{"compound": "RuCo2Ga", "space_group": "Fm-3m", "method": "SOGGA", "elastic tensor component C12 [GPa]": 207.9, "elastic tensor component C44 [GPa]": 134.9, "largest local magnetic moment (spin contribution) [μ_B]": 1.463, "Poisson's ratio from the Hill-averaged bulk and shear moduli": 0.353}
{"compound": "Lu2Rh2Sb", "space_group": "Immm", "method": "r2SCAN", "density of states within about 0.2 eV of the Fermi energy [states/eV per atom]": 0.369, "polarization-averaged intraband plasma energy [eV]": 3.863, "product of resistivity and electron mean free path, averaged over directions [10⁻¹⁶ Ω m²]": 19.68}
{"compound": "BaSr2CaTe4", "space_group": "Cmmm", "method": "HSE06", "crystal density [g/cm^3]": 4.758, "average nearest-neighbor distance ⟨d_NN⟩ [Å]": 3.297, "a [Å]": 9.483, "unit-cell edge length b [Å]": 13.40, "unit cell dimension c [Å]": 4.739, "mean Ba–neighbor distance (6 nearest neighbors) [Å]": 3.465}
{"compound": "LaLi3Sb2", "space_group": "P-3m1", "method": "HSE06", "theoretical band-gap energy [eV]": 0.4}